Computed values

Compound & System & Functional & Remark & Principal ¹³⁹La hyperfine coupling of smallest magnitude [MHz] & Principal ¹³⁹La hyperfine coupling of second-largest magnitude [MHz] & Lanthanum-139 principal hyperfine constant Azz (largest in magnitude) [MHz] \\
\hline
hexagonal La2O3 & defect pair of a zirconium-for-lanthanum substitution and a vacancy on the oxygen sublattice (Zr_La–V_O), charge +2, spin 1/2, on the O site with 4 La at a mean 2.39 Å, about C3v symmetry, nucleus: La with 7 O at 2.37 to 2.72 Å, 3.92 Å from the atom with the most spin, mean of 3 alike & HSE & hardly checked against measurements for such a metal; the orbital term is left out, and may be large; the isotropic part lacks core polarization & 17.2 & 17.4 & 18.3 \\